S on Si's site near the interface of Si3N4 on Si(001), 3.3 Å into the Si from interface 1 by DFT (r2SCAN) (remark: one site in one model; shallow levels aren't counted) → charge state of lowest formation energy with EF at the silicon valence band edge 2 e, thermodynamically stable charge state for EF at the Si CBM 1 e
interstitial Si near the interface of SiO2 on Si(001) (model 3), 0.2 Å into the amorphous SiO2 from interface 1, bonded to 2 O + 2 Si at charge +2, bonded to 1 O + 2 Si at charge 0 by HISS (remark: one site in one model; shallow levels aren't counted; the defect moves or rebonds away from this site; its depth differs with its charge) → charge state of lowest formation energy with EF at the silicon valence band edge 1 e, thermodynamically stable charge state for EF at the Si CBM 0.00 e